With r2SCAN+D3(BJ), we obtain for In2AlN3 (P-3m1) an average volume per atom of 11 Å^3/atom.
Calculations on palladium at the nickel position (Pd_Ni) (6-fold site) in La-Ni compound La7Ni16 (No. 42) (1 in every 32 substituted) with DFT (PBEsol) yield a ΔE_sub of -0.6 eV.